{"compound": "intermetallic Hf2Pt2GaBi", "system": "(110) slab, ca. 9 Å thick, outermost bismuth exchanged for antimony", "method": "GGA-PBEsol", "mean nearest-neighbour (NN) spacing [angstrom]": 2.614, "thickness d from the bottommost to the topmost atom [angstrom]": 7.098, "d_NN between a substituted site and the rest of the film [angstrom]": 2.802}
{"compound": "NbRbCs2OF5", "space_group": "I4mm, No. 107", "system": "(100)-oriented surface, 9.9 Å slab", "method": "r²SCAN", "mean nearest-neighbour (NN) spacing [angstrom]": 2.283, "vertical distance between the film's topmost and bottommost nuclei [angstrom]": 9.046, "shortest interatomic distance [angstrom]": 1.781}
{"compound": "NiAl5", "space_group": "P-3m1", "system": "(11-20) surface, 4.2 Å film", "method": "r²SCAN", "mean nearest-neighbour (NN) spacing [angstrom]": 2.604, "vertical distance between the film's topmost and bottommost nuclei [angstrom]": 2.828, "shortest interatomic distance [angstrom]": 2.376}
{"compound": "intermetallic Sc4PtNi2Au", "space_group": "R-3m, No. 166", "system": "(11-20)-oriented surface, 9.1 Å slab", "method": "r²SCAN", "mean nearest-neighbour (NN) spacing [angstrom]": 2.644, "vertical distance between the film's topmost and bottommost nuclei [angstrom]": 7.008, "shortest interatomic distance [angstrom]": 2.523}
{"compound": "scandium copper sulfide (Sc2CuS)", "system": "(110) slab, around 10 Å in thickness, indices relative to the ordered structure's axes, outermost Sc exchanged for Lu", "method": "GGA-PBEsol", "mean nearest-neighbour (NN) spacing [angstrom]": 2.503, "thickness d from the bottommost to the topmost atom [angstrom]": 9.943, "d_NN between a substituted site and the rest of the film [angstrom]": 2.574}
{"compound": "intermetallic Zr2TiCu", "space_group": "P4/mmm, No. 123", "system": "(110)-oriented surface, 8.7 Å slab", "method": "r²SCAN", "mean nearest-neighbour (NN) spacing [angstrom]": 2.722, "vertical distance between the film's topmost and bottommost nuclei [angstrom]": 6.691, "shortest interatomic distance [angstrom]": 2.676}
{"compound": "SrGe2P2", "space_group": "R-3m, No. 166", "system": "2D sheet, 1-layer-thick film", "method": "r2SCAN+rVV10", "mean nearest-neighbour (NN) spacing [angstrom]": 2.602, "thickness d from the bottommost to the topmost atom [angstrom]": 6.559, "lattice parameter a [angstrom]": 3.789}
{"compound": "intermetallic TiW2", "space_group": "I4/mmm, No. 139", "system": "(001)-oriented surface, 19.0 Å slab", "method": "r²SCAN", "mean nearest-neighbour (NN) spacing [angstrom]": 2.668, "vertical distance between the film's topmost and bottommost nuclei [angstrom]": 16.92, "shortest interatomic distance [angstrom]": 2.606}
{"compound": "PdNiSn", "system": "(010) film, about 9 Å thick (on the ordered crystal's own axes), with Au for the outermost Pd", "method": "GGA-PBEsol", "mean nearest-neighbour (NN) spacing [angstrom]": 2.575, "thickness d from the bottommost to the topmost atom [angstrom]": 7.788, "d_NN between a substituted site and the rest of the film [angstrom]": 2.656}
{"compound": "intermetallic CrRh2", "space_group": "I4/mmm, No. 139", "system": "(001)-oriented surface, 11.0 Å slab", "method": "r²SCAN", "mean nearest-neighbour (NN) spacing [angstrom]": 2.532, "vertical distance between the film's topmost and bottommost nuclei [angstrom]": 8.864, "shortest interatomic distance [angstrom]": 2.519}
{"compound": "platinum palladium antimonide (Pt4Pd3Sb)", "space_group": "I4/mmm, No. 139", "system": "(100)-oriented surface, 9.9 Å slab", "method": "r²SCAN", "mean nearest-neighbour (NN) spacing [angstrom]": 2.735, "vertical distance between the film's topmost and bottommost nuclei [angstrom]": 8.299, "shortest interatomic distance [angstrom]": 2.660}
{"compound": "intermetallic Y5Cu4Ga", "space_group": "P4/mmm, No. 123", "system": "(110)-oriented surface, 9.7 Å slab", "method": "r²SCAN", "mean nearest-neighbour (NN) spacing [angstrom]": 2.844, "vertical distance between the film's topmost and bottommost nuclei [angstrom]": 7.521, "shortest interatomic distance [angstrom]": 2.789}